DFT results

pristine α-Al₂O₃(1-102), ordered monolayer of the carboxylic acid C7H6O2 (R-COOH → RCOO* + H*, R = phenyl, H* on a surface anion), 2.74 × 10¹⁴ molecules/cm², 2 per cell by optB88-vdW on rev-vdW-DF2 geometries (remark: not checked against measurements) -> monolayer formation energy per molecule from the uncoated substrate and the vapor (negative values favorable) -3.41 eV
uncoated wurtzite-phase ZnO (10-10), ordered monolayer of the carboxylic acid C9H18O2 (R-COOH → RCOO* + H*, R = octyl, H* on a surface anion), 4.47 × 10¹⁴ molecules/cm², 3 per cell by r2SCAN+rVV10 on rev-vdW-DF2 geometries (remark: not checked against measurements) -> monolayer formation energy per molecule from the uncoated substrate and the vapor (negative values favorable) -2.71 eV
(111) face of bare rhodium, ordered monolayer of the phosphonic acid C8H19O3P (R-PO(OH)2 → RPO3H* + ½ H2, R = octyl), 3.22 × 10¹⁴ molecules/cm², 1 per cell by optB88-vdW on rev-vdW-DF2 geometries (remark: not checked against measurements) -> monolayer formation energy per molecule from the uncoated substrate and the vapor (negative values favorable) -2.42 eV
(110) face of bare tantalum, ordered monolayer of the carboxylic acid C7HF5O2 (R-COOH → RCOO* + ½ H2, R = pentafluorophenyl), 4.35 × 10¹⁴ molecules/cm², 2 per cell by optB88-vdW on rev-vdW-DF2 geometries (remark: not checked against measurements; a carboxylate has bent over, and binds through its carbon too) -> monolayer formation energy per molecule from the uncoated substrate and the vapor (negative values favorable) -3.94 eV
bare CoSi2(111), ending in a Si-Co-Si trilayer, ordered monolayer of the phosphonic acid C18H39O3P (R-PO(OH)2 → RPO3H* + ½ H2, R = octadecyl), 3.28 × 10¹⁴ molecules/cm², 2 per cell by rev-vdW-DF2 (remark: not checked against measurements) -> monolayer formation energy per molecule from the uncoated substrate and the vapor (negative values favorable) -3.32 eV, area-normalized reaction energy with respect to the uncoated substrate and the vapor (negative values favorable) -10.9 eV/nm², bare-surface work function Φ_0 5.32 eV
bare monoclinic ZrO2(001), ordered monolayer of the amine C8H19N (R-NH2 → RNH2*, R = octyl), 3.73 molecules per nm², 1 per cell by rev-vdW-DF2 (remark: not checked against measurements; the surface may rebuild to a lower form) -> monolayer formation energy per molecule from the uncoated substrate and the vapor (negative values favorable) -2.01 eV, area-normalized reaction energy with respect to the uncoated substrate and the vapor (negative values favorable) -7.5 eV/nm²
(111) face of bare iridium, ordered monolayer of the carboxylic acid C3H6O2 (R-COOH → RCOO* + ½ H2, R = ethyl), 5.24 × 10¹⁴ molecules/cm², 1 per cell by BEEF-vdW on rev-vdW-DF2 geometries (remark: not checked against measurements; a thicker slab probably binds a little more strongly) -> monolayer formation energy per molecule from the uncoated substrate and the vapor (negative values favorable) -0.53 eV
bare RuAl(110) surface, ordered monolayer of the sulfonic acid C4H10O3S (R-SO3H → RSO3* + ½ H2, R = butyl), 3.99 × 10¹⁴ molecules/cm², 1 per cell by optB88-vdW on rev-vdW-DF2 geometries (remark: not checked against measurements; r2SCAN+rVV10's magnetism here may be an artefact) -> monolayer formation energy per molecule from the uncoated substrate and the vapor (negative values favorable) -2.12 eV
(111) face of bare nickel, ordered monolayer of the thiol C6HF5S (R-SH → RS* + ½ H2, R = pentafluorophenyl), 3.21 × 10¹⁴ molecules/cm², 2 per cell by BEEF-vdW on rev-vdW-DF2 geometries (remark: not checked against measurements) -> monolayer formation energy per molecule from the uncoated substrate and the vapor (negative values favorable) -1.42 eV, bare-surface work function Φ_0 5.28 eV
bare NiAl(110), ordered monolayer of the phosphonic acid C6H2F5O3P (R-PO(OH)2 → RPO3H* + ½ H2, R = pentafluorophenyl), 3.46 molecules per nm², 2 per cell by r2SCAN+rVV10 on rev-vdW-DF2 geometries (remark: not checked against measurements) -> monolayer formation energy per molecule from the uncoated substrate and the vapor (negative values favorable) -2.58 eV, bare-surface work function Φ_0 4.88 eV
bare Pt(111), ordered monolayer of the amine C6H7N (R-NH2 → RNH2*, R = phenyl), 5 molecules per nm², 2 per cell by optB88-vdW on rev-vdW-DF2 geometries (remark: not checked against measurements; not every molecule is bonded to the surface) -> monolayer formation energy per molecule from the uncoated substrate and the vapor (negative values favorable) -1.19 eV
bare AlN(10-10) surface, ordered monolayer of the carboxylic acid C3H6O2 (R-COOH → RCOO* + H*, R = ethyl, H* on a surface anion), 2.59 × 10¹⁴ molecules/cm², 2 per cell by optB88-vdW on rev-vdW-DF2 geometries (remark: not checked against measurements) -> monolayer formation energy per molecule from the uncoated substrate and the vapor (negative values favorable) -4.83 eV
bare RuO₂(110) surface, ordered monolayer of the amine C6H7N (R-NH2 → RNH2*, R = phenyl), 5.1 × 10¹⁴ molecules/cm², 2 per cell by optB88-vdW on rev-vdW-DF2 geometries (remark: not checked against measurements; r2SCAN+rVV10's magnetism here may be an artefact; without spin, though the layer may be magnetic) -> monolayer formation energy per molecule from the uncoated substrate and the vapor (negative values favorable) -1.65 eV
bare anatase TiO2(101), ordered monolayer of the phosphonic acid C7H9O3P (R-PO(OH)2 → RPO3H* + H*, R = benzyl, H* on a surface anion), 5.17 molecules per nm², 2 per cell by optB88-vdW on rev-vdW-DF2 geometries (remark: not checked against measurements; protons moved, so the layer isn't quite the equation's product) -> monolayer formation energy per molecule from the uncoated substrate and the vapor (negative values favorable) -2.27 eV
bare Pd(111), ordered monolayer of the phosphonic acid C8H19O3P (R-PO(OH)2 → RPO3H* + ½ H2, R = octyl), 3.81 molecules per nm², 1 per cell by optB88-vdW on rev-vdW-DF2 geometries (remark: not checked against measurements; r2SCAN+rVV10's magnetism here may be an artefact; without spin, though the layer may be magnetic) -> monolayer formation energy per molecule from the uncoated substrate and the vapor (negative values favorable) -2.02 eV
(10-10) face of bare ruthenium, ordered monolayer of the carboxylic acid C9H18O2 (R-COOH → RCOO* + ½ H2, R = octyl), 4.36 × 10¹⁴ molecules/cm², 1 per cell by r2SCAN+rVV10 on rev-vdW-DF2 geometries (remark: not checked against measurements) -> monolayer formation energy per molecule from the uncoated substrate and the vapor (negative values favorable) -2.58 eV, bare-surface work function Φ_0 4.83 eV